DFT results

We ran MACE-MPA-0 (machine-learned potential) on Cu2SSe (P3m1, trigonal) and found that its formation energy per atom is -0.16 eV/atom. When TaNbO4 (tantalum niobium oxide) (Cmmm, orthorhombic) is calculated with PBE (remark: doubtful: it includes the strain energy of another functional's geometry), the formation energy per atom is -2.55 eV/atom.